{"compound": "Ba6Sr8Ir intermetallic", "space_group": "No. 148", "method": "r²SCAN", "ħω_p [eV]": 1.49, "root-mean-square Fermi velocity [×10⁵ m/s]": 2.19, "ρ0λ product [×10⁻¹⁶ Ω m²]": 52.3, "smallest intraband plasma frequency [eV]": 1.29, "max. plasma freq. [eV]": 1.82, "ρλ product along the best axis [×10⁻¹⁶ Ω m²]": 37.7}